Computed values

formula & space group & case & functional & remark & result \\
\hline
tetragonal AcAgPH & P4/nmm & +3.6% shear deformation between [100] and [001] & PBEsol & - & DOS within ~0.2 eV of E$_{F}$ 0.028 states/eV per atom; strain energy E$_{s}$ 4.518 meV atom⁻¹; shearing stress (τ) 2.220 GPa \\
tetragonal ZnSr$_{3}$ & P4/mmm & - & N12-SX & - & DOS within ~0.2 eV of E$_{F}$ 0.644 states/eV per atom; average v$_{F}$ 5.307 10⁵ m/s \\
CuPdIn & C2/m & - & LDA & - & DOS within ~0.2 eV of E$_{F}$ 0.386 states/eV per atom \\
Hf2Sn & Cmmm & -1% biaxial strain in the (100) plane & PBEsol & - & DOS within ~0.2 eV of E$_{F}$ 0.645 states/eV per atom; strain energy E$_{s}$ 1.841 meV atom⁻¹; direction-averaged in-plane stress σ$_{ip}$ (positive for tension) -1.398 GPa \\
tetragonal AgBaSi$_{6}$ & P4/mmm & in the unit cell of BaAgGa$_{6}$ & HISS+SOC & doubtful & DOS within ~0.2 eV of E$_{F}$ 0.312 states/eV per atom \\
tetragonal Rh$_{3}$Hf$_{2}$Y & P4/mmm & - & HSEsol & - & DOS within ~0.2 eV of E$_{F}$ 0.526 states/eV per atom \\
hexagonal WC & - & ε_[0001] = +0.8%, uniaxial & r²SCAN & - & DOS within ~0.2 eV of E$_{F}$ 0.127 states/eV per atom; strain energy E$_{s}$ 1.930 meV atom⁻¹; stress along the uniaxial loading direction (positive for tension) 7.351 GPa \\
tetragonal InK$_{5}$O$_{2}$S & P4/mmm & - & r²SCAN & - & DOS within ~0.2 eV of E$_{F}$ 0.263 states/eV per atom \\